formula  case  method  remark  mean bond length of OH with 2 nearest-neighbour cations at the face of lower vacuum energy [angstrom]  average net Bader charge of OH with 2 cation neighbors at the lower-vacuum-level surface [e]  mean d(cation–H2O) for H2O bonded to 1 cation on the face with lower E_vac [angstrom]  average partial charge (Bader) on H2O attached to 1 cation on the face where the vacuum level is lower [e]
a free-standing (111) film of 8 cation layers cut from monoclinic (P21/c) Hf0.5Zr0.5O2  Hf and Zr in alternate planes, with 4 H2O taken up on each face per 49 Å² cell  r²SCAN+rVV10  not checked against measurements; sensitive to the arrangement of H  2.15  -0.69  2.37  0.01